First-principles data

crystal; space group; case; method; remark; result
Cs2HgSiTe4; I-42m; (110) surface, another cut; r²SCAN+rVV10; may be polar; specific surface energy 0.51 J/m^2
monoclinic ordered Mg0.25Cd0.5Zn0.25Sb; P21; -; r2SCAN meta-GGA; -; magnetic moment per atom 0.00 Bohr magnetons per atom
monoclinic FeF4; C2/c; temperature: 300; r²SCAN+U; -; "Γ_4ph/Γ_total of heat-carrying phonons at 300 K (r2SCAN+U, BTE) 23.4 %; Λ50 (r2SCAN+U phonon BTE, 300 K) 5.8 nm"
hexagonal PdFeP; P-62m; -; r2SCAN meta-GGA; -; "crystallographic density Dx 7.78 g/cm^3; cohesive energy (E_coh) 4.28 eV/atom; total density of states (TDOS) at EF 0.349 per eV per atom"
Sr3Be4Si4B4O21; P21; -; r²SCAN, of the electrons alone, at long wavelengths; -; "real part of the refractive index 1.700; linear birefringence 0.006"
monoclinic Sb4O4BrF3; Pc; -; r²SCAN+rVV10; -; "crystallographic density Dx 5.37 g/cm^3; energy above the convex hull of competing phases 22 meV atom⁻¹; cohesive energy (E_coh) 3.95 eV/atom"
Ba6Hf5TiO18; Cmmm; -; r²SCAN, of the electrons alone, at long wavelengths; -; "linear birefringence 0.001; real part of the refractive index 2.135"
cubic InAuTi; F-43m; temperature: 300, bands: hse06, carriers: holes, doping: 19; phonons at Γ and the response to a field (r²SCAN); -; "low-frequency dielectric constant used as input to AMSET 29.1; effective polar phonon energy 26 meV"
tetragonal AlTi2C; P4/nmm; -; phonons alone in r²SCAN, at 300 K; -; "electronic mean free path ℓ at T = 300 K from r²SCAN, with any spin–orbit coupling correction included 6.2 nm; r2SCAN electron-phonon resistivity at 300 K, SOC-corrected where applicable 29.61 uOhm cm"
orthorhombic SnIF; Pmn21; -; r2SCAN meta-GGA; -; "crystallographic density Dx 5.12 g/cm^3; cohesive energy (E_coh) 3.23 eV/atom"
orthorhombic BaNaBr3; Pnma; -; r2SCAN meta-GGA; -; calculated minimum direct energy gap 5.24 eV
Li2HgSiSe4; I-42m; -; HSE06 hybrid DFT; -; calculated minimum direct energy gap 2.33 eV
SnGeTe2; P21/m; -; r²SCAN+rVV10; -; "rigidity modulus 16 GPa; Young modulus 39 GPa"
trigonal Bi2LaTe4I; P3m1; -; HSE06 hybrid DFT; -; calculated minimum direct energy gap 1.26 eV
tetragonal Al2HgGeAs4; I-42m; -; r2SCAN meta-GGA; -; "crystallographic density Dx 5.43 g/cm^3; energy above the convex hull of competing phases 35 meV atom⁻¹; cohesive energy (E_coh) 3.18 eV/atom"
Y4ZrIr2Si; I4/mcm; -; DFT (PBEsol); -; "rigidity modulus 33 GPa; Young modulus 88 GPa"